Simulation summary

crystal, case, theory, mean adsorption energy per adsorbate (negative if bound) (0.8 per nm²) [eV], mean adsorption energy per adsorbate (negative if bound) (3.4 per nm²) [eV], mean adsorption energy per adsorbate (negative if bound) (6.7 per nm²) [eV], mean adsorption energy per adsorbate (negative if bound) (8.4 per nm²) [eV], mean adsorption energy per adsorbate (negative if bound) (10.1 per nm²) [eV], mean adsorption energy per adsorbate (negative if bound) (11.8 per nm²) [eV]
CO overlayer on Ir(100), 1.19 nm² cell, optB88-vdW//rev-vdW-DF2, -2.20, -2.26, -2.29, -2.18, -2.11, -1.98